Calculated properties

Within r2SCAN+SOC, the (11-20) surface of trigonal CuIr<sub>4</sub>RuW<sub>2</sub> (P3m1, No. 156) (film thickness 5.5 Å) is found to have a work function of 4.72 eV.